r2SCAN predicts that an O atom (bonded to 1 In and 2 Ga; 2.90 Å from the defect) at an O vacancy (charge +2; the missing O was bonded to 2 In and 1 Ga; nearest metals In at 2.2 Å, Ga at 2.3 Å, In at 2.4 Å, In at 3.3 Å and Ga at 3.6 Å) in low-density a-InGaZnO4 (ρ = 5.53 g/cm³) (remark: not checked against measurements; a learned potential made the glass; without the cell's charged background, about 0.2 eV higher per unit of positive charge; with the core hole its sign may differ) has an O 1s BE shift (initial state only) vs. mean O BE of the defect-free film of 0.55 eV and a ΔE_B(O 1s, initial state) with respect to the same site in the defect-free cell of 0.24 eV.